First-principles data

When an O atom (bonded to 4 In; 3.73 Å from the defect) at interstitial H (charge +1; as a hydroxyl; nearest metals Ga at 2.5 Å, Ga at 2.5 Å, In at 2.6 Å, Ga at 2.7 Å and In at 3.1 Å) in amorphous oxide with a metal composition of In:Ga:Zn = 2:2:1 is calculated with r2SCAN (remark: such values missed their lab check; a learned potential made the glass), the ¹⁷O QCC (C_Q) is -2.92 MHz and the η_Q is 0.56.